Computed values

Formula, Space group, System, Functional, Result
C₂SiW(11-20), "R3m, rhombohedral", 6.2 Å thick, rev-vdW-DF2, ionization potential 4.84 eV
CdCl₆Ti, -, "niobium at the titanium position (Nb_{Ti}) in a sheet, substituted fraction x = 1/4", PBEsol, EA 5.62 eV